First-principles data

| compound | space group | case | theory | remark | result |
|---|---|---|---|---|---|
| bare GaN(10-10) surface | - | ordered monolayer of the thiol C6H5F9S (R-SH → RS* + H*, R = 1H,1H,2H,2H-perfluorohexyl, H* on a surface anion) | r²SCAN+rVV10 on rev-vdW-DF2 geometries | not checked against measurements; a small difference, which magnifies errors | ΔE per added molecule (2.03 → 2.43 molecules/nm², ΔE < 0 favorable) -2.8 eV; ΔE per added molecule (2.43 → 3.04 molecules/nm², ΔE < 0 favorable) -3.5 eV |
| α-phase Al2O3(0001) surface after hydroxylation, with an areal density of bridging OH of 15.3 nm⁻² | - | reaction O-H* + Ga2Cl6 → O-Ga2Cl5* + HCl (first ligand exchange), 1.37 nm² supercell | r²SCAN+rVV10 | this method missed its lab check on barriers; a barrierless path may exist; a higher saddle may lie on the way | activation energy with respect to the adsorbed reactant 1.20 eV; ΔETS with reactants at infinite separation as reference -1.27 eV |
| SiOₓ glass (x = 1.5, simulated as Si44O66) | - | one triplet O2 molecule, lowest-energy solute site in one amorphous cell, centred 3.03 Å from the nearest atom of the solute-free host, minimum solute–host separation r(O–O) = 3.10 Å | rev-vdW-DF2 on r²SCAN+rVV10 geometries | not checked against measurements; the glass is a bond-switching model; the search can miss sites where the gas takes an electron or reacts | binding energy of the dissolved species in the host (free gas as zero, negative if bound) -0.24 eV |
| Pd2Si | P-62m | dissolved Ca, rich limits set by the pure elements or spontaneous vacancies, ignoring other compounds | optB86b-vdW on r²SCAN geometries | the same calculation in r2SCAN missed its lab check; this route is in doubt | equilibrium activation energy Q for diffusion via Pd vacancies in the Pd-rich limit, measured from its lowest-energy site 3.66 eV; Q (V_Pd mechanism, equilibrium, Si-rich, from the most stable site) 1.57 eV |
| hexagonal GeO2 | - | K interstitial | DD-RSH-CAM | a lower state may be missing; a further charge may be stable; this method missed its lab check | highest stable charge state 1 e; minimum stable charge state 0.00 e |
| monoclinic ZrO2 | - | Sb substituting for Zr, spin state with total moment 0 μB for defect charge +1 and 1 μB for defect charge 0 | DD-r²SCAN | one charge is never the lowest (negative U); such values missed their lab check | vertical emission energy for recombination of a conduction band electron with the defect in charge state +1 0.50 eV; vertical optical transition energy for electron ionization at q = 0 3.56 eV |
| W substituting for Si at the coincidence interface of C54 TiSi2(001) with Si-terminated 3C-SiC(111) | - | substituting on the most open Si site, one solute atom per 0.59 nm², matched at 3:7 surface cells, rotated by 10.7°, SiC strained by 1.6% and 1%, with a the shortest axis and c the longest | DFT-r2SCAN | not checked against measurements; an idealized interface, with no sites tried inside the SiC | segregation energy relative to a substitutional site in bulk TiSi2 (negative = favorable segregation) -2.73 eV |
| initially bare GaAs(110), after adsorbing 8.9 Cl per nm² | - | removal of one surface atom as AsCl3(g), 1.35 nm² cell | r²SCAN+rVV10 | not checked against measurements; a rebuilt layer, which a real surface needn't reach; an upper bound | lowest removal energy found among the sites, with any ligands supplied by the surface 2.94 eV |
| single Au atom adsorbed on monolayer 1T-ZrS2 | - | - | rev-vdW-DF2 | the same calculation in r2SCAN+rVV10 missed its lab check on barriers | lowest-barrier direction's hop activation energy 0.245 eV |
| bare Cu(111) facet | - | reaction O2 → O* + O* (dissociative adsorption), 0.88 nm² supercell | RPBE//r²SCAN+rVV10 | r2SCAN+rVV10 missed its lab check on barriers | activation energy with respect to the adsorbed reactant 0.15 eV; ΔETS with reactants at infinite separation as reference 0.07 eV; reverse barrier height Eb,rev 2.08 eV |
| vacancy on an O site with 2 Y taking the place of 2 neighbouring Hf near the monoclinic HfO2(001)/a-SiO2 interface | - | defect depth 0.2 Å from interface 1, host m-HfO2 | DFT-HSE06 | one site in one model; shallow levels aren't counted; the defect moves or rebonds away from this site | favoured charge state with the Fermi level at the valence band edge of monoclinic HfO2 2 e; equilibrium charge state q for EF at the monoclinic HfO2 CBM -2 e |
| HF2⁻-induced rupture of the Ge–Ge bond in the model germanium cluster Ge(GeH3)3-GeH3 in water with NH4⁺ present | - | reactants plus 3 explicit H2O, preformed etchant complex conc. 1 M, direct non-adduct route | ωB97M-V/C-PCM//B3LYP-D4 | this method missed its lab check | Gibbs free energy of the reactant complex relative to the separated reactants at 25 °C 52.2 kJ/mol; relative free energy of the transition state with respect to the separated reactants, Ge-F forms, Ge-Ge breaks and H transfers, 25 °C 177.2 kJ/mol; Gibbs free energy of the product complex relative to the separated reactants at 25 °C 85.6 kJ/mol |
| bare Cu2O(111) | - | C atom (in C3H7Cl2Si; bonded to 3 H and C) of reacted Si(nPr)Cl3 (split into C3H7Cl2Si (on Cu and O) and Cl (on Cu)), coverage 0.81 per nm² | r²SCAN+rVV10 | another termination may be more stable; the surface is metastable, as it has a lower form; includes a rearrangement of the slab; other products may be lower | shortest C–H bond 1.09 Å; longest C-H bond distance 1.10 Å; d(C–C) 1.52 Å; perpendicular height above the outermost heavy atom of the adsorbate-free substrate 1.6 Å |
| wurtzite AlN with Ca on 8.33% of the cation sites and Zr on 8.33% of the cation sites | - | (0001) film at -3% biaxial strain, one quasi-random Al40Ca4Zr4N48 cell, uniform polarization reversal through the layered hexagonal structure | r²SCAN+rVV10 | - | volume per cation at the transition state 20.88 Å3; c/a ratio at the transition state 1.602; calculated bandgap energy (at the transition state) 2.8 eV |
| rhombohedral (R3m) InGaZnO4 in which 4% of the Ga is replaced by Ta ([Ta] = 4.9×10²⁰ cm⁻³) | - | Ga and Zn on separate crystal planes, periodically arranged neutral dopants, cell fixed to the undoped r2SCAN one, spin-orbit interaction omitted | DFT-r2SCAN | not checked against measurements | EV(doped) − EV(undoped) with the host cores aligned -0.009 eV; Bloch character retained by the valence band edge 91 %; Ta contribution to the valence band maximum 0.0 %; CBM shift upon doping, with host-core alignment -0.018 eV; spectral weight retained by the conduction band edge 99 %; Ta-projected weight of the conduction-band edge 0.5 % |
| SiH2CH3 adsorbed on Si-terminated IrSi(011) (axes b < a < c) precovered with 8.9 CH3 per nm² | - | 1.57 nm² cell | RPBE//rev-vdW-DF2 | the same calculation in rev-vdW-DF2 missed its lab check on clean surfaces; the layer has a lower arrangement that the search missed | ΔE_form with CH4, SiH4 and H2 gases as the energy reference 1.09 eV; weakening of adsorption relative to the clean surface (positive if weaker) 1.67 eV |